DFT results

The reaction NH2* + H2O2 → OOH* + NH3 (surface group's replacement) on (10-10) face of AlN with all outermost Al singly NH2-terminated and all outermost N singly H-terminated (0.93 nm² surface cell) was studied in HSE06-D3(BJ)//r2SCAN+rVV10 (remark: not checked against measurements; includes a rearrangement after desorption; other bonds change too), where its gaseous product desorption energy equals -0.72 eV. gaseous TeCl(NHtBu) (name: (tert-butylamido)chlorotellurium) was studied in r2SCAN-D4//ωB97X-D3(BJ) (remark: not checked against measurements; the ion is at best metastable), where its IE_ad equals 7.61 eV. Within rev-vdW-DF2, the reaction MoCp(CO)2(NO)* → Mo(cyclo[CCHCHCHCH])(CO)2(NO)* + H* on Mo(110) precovered with 6.8 O per nm² (1.75 nm² cell) (remark: the barrier may be too high, as the path starts above the reactants' lowest state) is found to have a carbon-hydrogen distance in the activated complex (bond being broken) of 1.50 Å, an imaginary frequency of the transition state (magnitude, rigid slab) of 1033 cm⁻¹, a net charge on the adsorbate at the saddle point (Bader partitioning) of -2.32 e and a ZPVE correction to the forward barrier height of -0.19 eV. A C atom (bonded to 3 H and B) of intact adsorbed BMe3 on pristine TiN(100) (coverage = 0.86/nm2) was studied in r2SCAN ΔSCF on r2SCAN+rVV10 geometries (remark: its lab check passed, but had no case like this; the hole is probably overscreened in this small cell), where its C 1s core-level binding energy relative to EF (calibrated against one experimental peak) equals 284.74 eV. N_i diffusion in Ta2AlC (P63/mmc, no. 194) was studied in PBEsol on rescaled r2SCAN geometries (remark: not checked against measurements), where its activation barrier for 3D migration neglecting zero-point vibrational energy equals 6.22 eV and its ZPE-corrected 3D migration barrier (ZPE from r2SCAN) equals 6.21 eV. the Ni(CO)4 adsorbate on the NiAl(110) slab with mixed Al–Ni termination and a pre-existing adlayer of 2.1 C2H5 units per nm² (0.94 nm² surface supercell) was studied in rev-vdW-DF2 (remark: this method missed its lab check on clean surfaces; an adsorbed state may be short-lived), where its adsorption energy difference from the bare surface (positive if weaker) equals 0.04 eV. the elementary step SiFN(CH3)2* → N(CH3)2* + SiF* over silicon-terminated ZrSi2(021) indexed with c < a < b was studied in RPBE//rev-vdW-DF2 (remark: not checked against measurements), where its ΔEr (each adsorbed species calculated separately) equals -0.52 eV. Within PBEsol on HSE06 geometries, Te replacing O (Te_O) in monoclinic hafnium oxide (q = +1, S = 1/2, 3-fold coordinated O site with a mean Hf–O distance of 2.08 Å, approximate C1 symmetry) (remark: this charge is never the stable one) is found to have a combined contribution of all hafnium atoms to the net spin magnetisation of 0.14 electrons, a combined contribution of all oxygen atoms to the net spin magnetisation of 0.45 electrons and a combined contribution of all tellurium atoms to the net spin magnetisation of 0.42 electrons. Zn_Al at the Al core of the 30° Shockley partial dislocation in aluminum arsenide (F-43m, no. 216) (Burgers vector 1/6⟨112⟩, line along ⟨110⟩, glide plane (111), core structure: glide set, with its core atoms paired along the line, one defect per 16.1 Å of line) was studied in dielectric-dependent r2SCAN hybrid on r2SCAN geometries (remark: the same calculation in r2SCAN missed its lab check in Si; includes the potential of a charged line, which depends on the cell), where its segregation energy from the bulk (charge state -1) to the dislocation core (charge state +1), Fermi level at mid-gap, sign chosen so that positive means attraction equals 0.80 eV. Within PBE0-D3(BJ)/SMD//B3LYP-D4, the Ge(OH)F2-GeH3 + H2O2 reaction in water (Ge–Ge bond oxidation, Ge cluster model) (multistep oxidation in 1 M etchant with 3 extra explicit solvent waters) (remark: this method missed its lab check; B3LYP-D4 and ωB97M-V disagree, so the saddle may be misplaced; a lower path may exist; ωB97M-V's barriers for Ge and SiGe are far above those from measured etch rates) is found to have an activation free energy at 25 °C (largest rise from the reactants or any earlier minimum) of 107.1 kJ/mol and a log₁₀(k_TST/s⁻¹) per bond (25 °C, [etchant] = 1 M) of -6.0. The N-N pair (N_O–N_O) in B1 magnesium oxide (charge +3, C2v symmetry, local vibrational mode: the 2nd highest of 2, an asymmetric Mg-N-Mg stretch) was studied in DFT (r2SCAN) (remark: its lab check passed, but had no case like this), where its harmonic wavenumber shift Δν for double ¹⁵N-for-¹⁴N substitution of the defect's two nitrogen atoms equals -10.4 cm⁻¹. Within r2SCAN+rVV10, a substrate-free film comprising 5 (111) cation planes of the cubic ZrO2 crystal (P-43m) (2 × (O → 2 F) per face per cell, cell area 45 Å²) (remark: not checked against measurements; the film left that phase as it relaxed, and what it became depends on the search) is found to have a half the slab's total excess 2D stress along the 7.22 Å lattice vector (tensile positive) of 2.18 N/m, an excess in-plane normal force per unit width per face perpendicular to the 7.22 Å cell edge (positive in tension) of 1.83 N/m and a magnitude of the excess shear force per unit length per face along the 7.22 Å cell edge of 0.00 N/m. Within HSE06-D3(BJ)//r2SCAN+rVV10, the etch step (*F)2(*O)(*OH)2AlF → the surface without it + AlF3(g) (AlF3 leaving; once the site has reacted with 3 HF) on bare α-Al2O3(1-102) (1.22 nm² cell) (remark: not checked against measurements; it's only for a move to another site; the saddle may be that of another motion) is found to have an E_act of 1.88 eV and a reverse activation energy from an intermediate of 2.20 eV. Sc on Hf's site next to Ta on Hf's site in HfZrO4 (Pc) (an ordered alloy, in its lowest form at each charge) was studied in DD-r2SCAN (remark: not checked against measurements), where its relaxation volume at charge +1, Fermi level at the top of the valence band equals -2.8 Å3 and its relaxation volume at charge +1, Fermi level at the bottom of the conduction band equals -0.6 Å3. An O vacancy holding two H (charge 0) in amorphous multicomponent oxide with In, Ga and Zn cations in a mole ratio of 3:1:1 was studied in DFT (r2SCAN) (remark: not checked against measurements; a learned potential made the glass; with the core hole its sign may differ; some sites aren't minima in HSE06; some sites include a lasting rearrangement of the glass), where its initial-state O 1s ⟨EB(with defect) − EB(without defect)⟩ over the same O atoms within 4 Å of the defect (average of 8 sites) equals 0.01 eV, its initial-state O 1s core-electron binding energy shift (ΔCEBE) from the same atoms in the defect-free host, averaged over O within 4 Å of the defect, minimum of 8 sites sampled equals -0.21 eV, its initial-state O 1s core-level shift (CLS) in binding energy, averaged over O within a 4 Å radius of the defect versus the same atoms in the pristine host, highest among 8 defect sites equals 0.20 eV and its 1σ of the initial-state O 1s ΔBE across 8 sites (mean over O within 4 Å of the defect, vs. the same atoms without the defect) equals 0.12 eV. Within HSE06 on r2SCAN+rVV10 geometries, monoclinic (P21/c) ZrO2 with Be on 3.12% of the cation sites and compensating vacancies on 1.56% of the O sites (clamped to the polar phase's (001) plane at +2% biaxial strain, in its own lowest orientation, one quasi-random Zr31BeO63 cell) (remark: not checked against measurements) is found to have a shift of the highest occupied level from its position in the polar Pca2_1 film, using anion alignment of -0.01 eV and a conduction-band offset relative to the polar Pca21 film (anion-aligned) of -0.02 eV.